{"compound": "Bi atom dissolved interstitially in amorphous La₂O₃", "system": "Fermi energy at midgap", "method": "r²SCAN+rVV10 on r²SCAN geometries", "remark": "not checked against measurements; a learned potential made the glass", "most stable charge state [e]": 1}
{"compound": "gaseous Y(NH2)(NEtMe)2", "system": "name: amidobis(ethylmethylamido)yttrium", "method": "ωB97M-V//ωB97X-D3(BJ)", "remark": "not checked against measurements", "vertical ionization energy [eV]": 7.38, "adiabatic ionization energy (the cation is rearranged) [eV]": 6.74, "adiabatic electron affinity [eV]": 0.23, "anion vertical detachment energy [eV]": 0.50}
{"compound": "a free-standing (110) film of 8 cation layers cut from monoclinic (P21/c) Hf0.5Zr0.5O2", "system": "Hf and Zr in alternate planes, with 1 × (3 O replaced by 2 N) on each face per 38 Å² cell", "method": "r²SCAN+rVV10", "remark": "not checked against measurements", "spacing between cation layers 7 and 8 (counted from the face with the higher vacuum level) [Å]": 1.439}
{"compound": "h-boron nitride", "system": "boron-site vacancy (V_B), M_tot = 1 μ_B at q = -2, M_tot = 0 μ_B at q = -3, metastable state at q = -3", "method": "HISS", "remark": "an unsure charge correction; such values missed their lab check", "relaxation energy (charge -2, from the geometry of charge -3) [eV]": 0.64, "Huang Rhys factor (charge -2, from the geometry of charge -3)": 15, "effective phonon energy (charge -2, along the -2/-3 configuration coordinate) [meV]": 37, "relaxation energy (charge -3, from the geometry of charge -2) [eV]": 0.56, "Huang Rhys factor (charge -3, from the geometry of charge -2)": 14, "effective phonon energy (charge -3, along the -2/-3 configuration coordinate) [meV]": 34}
{"compound": "(0001)-oriented wurtzite Al₀.₆₇Sc₀.₃₃N between shorted (110)-oriented molybdenum electrodes", "system": "8 cation planes thick, ordered alloy with zigzag chains of the rarer cation, bcc Mo strained to fit the film, abrupt single-domain model, with Ru in place of the metal of the electrode's first plane at its top interface, polarized away from the top interface", "method": "RPBE on r²SCAN+rVV10 geometries", "remark": "not checked against measurements; an electrode reconstructed", "out-of-plane electric field in the film (negative if it opposes the polarization) [MV/cm]": -1.1}
{"compound": "amorphous In-Ga-Zn oxide (In:Ga:Zn = 2:3:1)", "system": "O atom (neighbours Ga at 1.93 Å (which has 4 O), In at 2.22 Å (6 O), Zn at 2.22 Å (4 O), In at 2.34 Å (6 O); 3.91 Å from the defect) at an O vacancy (charge +2; the missing O was bonded to 1 In and 2 Ga; nearest metals In at 1.9 Å, Ga at 2.5 Å, Ga at 2.6 Å, Ga at 3.0 Å and Ga at 3.3 Å), 1 eV broadening, energy scale calibrated to ZnO's measured peak", "method": "r²SCAN with a full core hole", "remark": "not checked against measurements; a learned potential made the glass", "peak cross-section of the O K-edge absorption (the only peak) [Mb]": 1.27}
{"compound": "amorphous InGaZnO4 with 6.9 OH per nm²", "system": "band of the Si-O stretch of O bonded to Ga and Si (one mode per cell) at the reacting site after the step O-H* + Si2Cl6 → O-Si(SiCl3)Cl2* + HCl (SiCl3 = trichlorosilyl), 1.2 nm² cell", "method": "PBEsol", "remark": "one small patch, and a learned potential made the glass; the product may have lower forms", "mean length of the stretching bonds [Å]": 1.597}
{"compound": "aqueous-phase H₃PO₄ attack that cleaves the Zr–O bond of the Zr-silicate model cluster ZrF₃-OSi(OH)₃", "system": "3 additional explicit water molecules, 1 M etchant, pathway in which the metal first binds the incoming group", "method": "r²SCAN-D4/SMD//B3LYP-D4", "remark": "this method missed its lab check; includes the metal's uptake of water; the metal may hold too few waters; forms with a further bridge, which can be much lower, were left out", "Gibbs energy of the product complex relative to the separated reactants (25 °C) [kJ/mol]": -86.2}